First-principles data

Task: estimate the LDA result for the (100) face of rammelsbergite (NiAs2) (Pnnm) (film thickness 9.3 Å).
Answer: mean NN distance 2.261 Å, film thickness measured between the outermost atomic centers 8.764 Å and minimum nearest-neighbour distance 2.218 Å

Task: estimate the PBEsol result for the (11-20) surface of L11 NiCu (R-3m) (3.7 Å film).
Answer: mean density of states in a window of roughly ±0.2 eV centred on EF 1.637 states/eV per atom